compound; symmetry; functional; mean atomic volume [Å^3/atom]
TaTi3Mo2Pt2; I4mm; HSE06; 15.8
Sb6STe8; Cm; PET-OMAD-S+D3(BJ) (machine-learned potential); 28.9